Computed values

VMoB₃ [No. 38], ordered Amm2 structure with 39% unlike-atom pairs by HSE12s (remark: doubtful: it includes the strain energy of another functional's geometry) → energy relative to the C2/m order 19.79 meV/atom